Calculated properties

compound; system; functional; remark; result
initially bare 4H-SiC(11-20) after adsorption of 14.9 F per nm²; surface area of 1.07 nm² per cell; r²SCAN+rVV10; a rebuilt layer, which a real surface needn't reach; "initial-state mean Bader charge of the surface silicon atoms that go on to bond 1 added F 2.79 e; mean Bader charge of surface Si bonded to 1 added F, after modification 3.05 e; d_bb(Si–C), mean over intact back bonds, before modification, surface Si bonded to 1 added F 1.827 Å; final mean length of surviving Si–C back bonds at surface Si coordinated by 1 added F 1.865 Å"
HCl/GaAs(110) (8.9 molecules nm⁻² adsorbed on the clean surface); surface area of 1.35 nm² per cell; r²SCAN+rVV10; a rebuilt layer, which a real surface needn't reach; "initial-state mean Bader charge of the surface gallium atoms that go on to bond 1 added Cl 0.70 e; mean Bader charge of surface Ga bonded to 1 added Cl, after modification 1.03 e; d_bb(Ga–As), mean over intact back bonds, before modification, surface Ga bonded to 1 added Cl 2.438 Å; final mean length of surviving Ga–As back bonds at surface Ga coordinated by 1 added Cl 2.444 Å"
rearranged bare-surface C54-TiSi2(001) with 11.5 Br atoms per nm² adsorbed; surface area of 1.57 nm² per cell; r²SCAN+rVV10; a rebuilt layer, which a real surface needn't reach; "pre-modification mean Bader charge, lifted surface Ti bonded to 5 added Br 1.18 e; final mean Bader charge on lifted surface Ti with 5 bonds to added Br 1.75 e; mean bond length before surface treatment for the retained back bonds to silicon of a lifted surface titanium atom binding 5 added Br 2.591 Å; mean intact Ti–Si back-bond length after modification for a raised surface Ti atom bound to 5 added Br 2.509 Å"